Formula; System; Functional; Remark; Vacuum-level shift ΔE_vac from the unmodified surface, with the slab-interior potential as reference [eV]
hydroxylated anatase TiO2(001) with a terminal OH coverage of 4.7 per nm², in which 0.8 OH per nm² have been replaced by Cl; lateral cell area of 1.28 nm²; rev-vdW-DF2//r2SCAN+rVV10; a rebuilt layer, which a real surface needn't reach; 0.28
reorganized amorphous Si3N4 surface with NH2 and NH terminations after HCl adsorption to a coverage of 3.4 nm⁻²; lateral cell area of 1.16 nm²; HSE06//r2SCAN+rVV10; "a rebuilt layer, which a real surface needn't reach; one patch of a glass that a learned potential made"; 0.71